Task: estimate the DFT-r2SCAN result for HfMo2N3 [No. 8].
Answer: calculated band gap 0.00 eV

Task: estimate the PBE0@PBE result for Ge3Si3N8 [No. 44] (+3% equibiaxial strain in (001), other strain components zero).
Answer: calculated band gap 3.86 eV

Task: estimate the MACE-MPA-0 (machine-learned potential) result for Au2NiSn [No. 225] (remark: without LO-TO splitting).
Answer: highest-frequency Γ mode without LO–TO splitting 128 cm^-1

Q: What does rSCAN give for Heusler MnNi2Sb [Fm-3m]?
A: The DOS within ~0.2 eV of EF is 0.493 states/eV per atom, the Fermi velocity averaged over the Fermi surface is 4.866 10⁵ m/s, the spin polarization near EF is -15.40 % and the maximum local spin moment is 3.881 Bohr magnetons.

Q: What does DFT-PBEsol give for Ba2CuWO6 [No. 225]?
A: The DOS within ~0.2 eV of EF is 0.404 states/eV per atom.

Q: What does revPBE give for BaSrZr2S6 [No. 187] (at 0.5 gigapascals)?
A: The mean atomic volume is 25.8 Å³ per atom.

Task: estimate the GLLB-SC result for a sheet of InSe.
Answer: calculated band gap 2.95 eV

Task: estimate the DFT-PBE result for CaVSi [No. 129].
Answer: calculated band gap 0.00 eV